Task: estimate the DD-PBE0 on HSE06 geometries result for Ni_{i} in 4H-carborundum (4H polytype, charge +2, spin 1, about C3v symmetry, nucleus: Ni with 6 C at 2.08 to 2.26 Å and 6 Si at 2.15 to 2.56 Å, part of the defect and with the most spin) (remark: transition-metal guests' couplings missed their lab check; the orbital term is left out, and may be large).
Answer: dipolar hyperfine parameter T for ⁶¹Ni (A∥ = A_iso + 2T) 0.89 MHz

Q: What does r2SCAN on HSE06 geometries give for Ni_{i} in monoclinic hafnium dioxide in P2_1/c (charge -1, spin 1/2, about C1 symmetry, nucleus: Ni with 3 O at 1.94 to 2.14 Å and 5 Hf at 2.56 to 2.71 Å, part of the defect and with the most spin) (remark: transition-metal guests' couplings missed their lab check; this charge is never the stable one; the orbital term is left out, and may be large)?
A: The dipolar hyperfine parameter T for ⁶¹Ni (A∥ = A_iso + 2T) is 35.3 MHz.

Task: estimate the r2SCAN on HSE06 geometries result for Ni_{i} in wurtzite gallium(III) nitride (charge +2, spin 1, about C3v symmetry, nucleus: Ni with 6 N at 2.08 to 2.33 Å and 6 Ga at 2.29 to 2.63 Å, part of the defect and with the most spin) (remark: transition-metal guests' couplings missed their lab check; the orbital term is left out, and may be large).
Answer: dipolar hyperfine parameter T for ⁶¹Ni (A∥ = A_iso + 2T) 3.50 MHz

Task: estimate the HSE06 hybrid DFT result for Ni_{Ga} in monoclinic gallia (charge 0, spin 1/2, on the Ga site with 6 O at a mean 2.00 Å, about C1 symmetry, nucleus: Ni with 6 O at 1.89 to 2.12 Å, part of the defect and with the most spin) (remark: transition-metal guests' couplings missed their lab check; the orbital term is left out, and may be large).
Answer: dipolar hyperfine parameter T for ⁶¹Ni (A∥ = A_iso + 2T) -72.2 MHz